First-principles data

detailed balance with unit sticking on rev-vdW-DF2 run on Ni(iPr-dad)2 adsorbed on Ni/Si-terminated NiSi(010) (axes b < a < c), iPr-dad: 1,4-diisopropyl-1,4-diazabutadiene (remark: this method missed its lab check on binding energies) finished: log10(kd/s⁻¹) for desorption at 200 °C = -14.0, log10(kd/s⁻¹) for desorption at 300 °C = -7.9, log10(kd/s⁻¹) for desorption at 400 °C = -3.7
detailed balance with unit sticking on RPBE//rev-vdW-DF2 run on AlHCl2* on Al-terminated NiAl(100) (remark: the same calculation in rev-vdW-DF2 missed its lab check on binding energies) finished: log10(kd/s⁻¹) for desorption at 200 °C = -1.3, log10(kd/s⁻¹) for desorption at 300 °C = 1.9, log10(kd/s⁻¹) for desorption at 400 °C = 4.0
detailed balance with unit sticking on rev-vdW-DF2 run on CH2CO(ads) on Ir(100) (remark: this method missed its lab check on binding energies) finished: log10(kd/s⁻¹) for desorption at 200 °C = -6.2, log10(kd/s⁻¹) for desorption at 300 °C = -1.9, log10(kd/s⁻¹) for desorption at 400 °C = 1.0
detailed balance with unit sticking on rev-vdW-DF2 run on Hacac adsorbed on Co/Si-terminated CoSi2(110), Hacac: acetylacetone (enol) (remark: this method missed its lab check on binding energies) finished: log10(kd/s⁻¹) for desorption at 200 °C = 3.6, log10(kd/s⁻¹) for desorption at 300 °C = 6.6, log10(kd/s⁻¹) for desorption at 400 °C = 8.6
detailed balance with unit sticking on r²SCAN+rVV10//rev-vdW-DF2 run on CO(ads) on Rh(100) (remark: the same calculation in rev-vdW-DF2 missed its lab check on binding energies) finished: log10(kd/s⁻¹) for desorption at 200 °C = -8.4, log10(kd/s⁻¹) for desorption at 300 °C = -4.2, log10(kd/s⁻¹) for desorption at 400 °C = -1.3
detailed balance with unit sticking on rev-vdW-DF2 run on Cu(acac)2 adsorbed on Al/Cu-terminated θ-CuAl2(101), acac: acetylacetonate (remark: this method missed its lab check on binding energies; some starts fell apart, so it may be short-lived) finished: log10(kd/s⁻¹) for desorption at 200 °C = -28.4, log10(kd/s⁻¹) for desorption at 300 °C = -20.2, log10(kd/s⁻¹) for desorption at 400 °C = -14.4
detailed balance with unit sticking on rev-vdW-DF2 run on Al(CH2CHCH2)(C2H5)2* on Al-terminated Ni2Al3(10-11) (remark: this method missed its lab check on binding energies) finished: log10(kd/s⁻¹) for desorption at 200 °C = -5.6, log10(kd/s⁻¹) for desorption at 300 °C = -1.3, log10(kd/s⁻¹) for desorption at 400 °C = 1.7
detailed balance with unit sticking on optB88-vdW//rev-vdW-DF2 run on CuCl adsorbed on Al/Cu-terminated η2-CuAl(001) (axes b < c < a) (remark: the same calculation in rev-vdW-DF2 missed its lab check on binding energies) finished: log10(kd/s⁻¹) for desorption at 200 °C = -21.2, log10(kd/s⁻¹) for desorption at 300 °C = -14.7, log10(kd/s⁻¹) for desorption at 400 °C = -10.2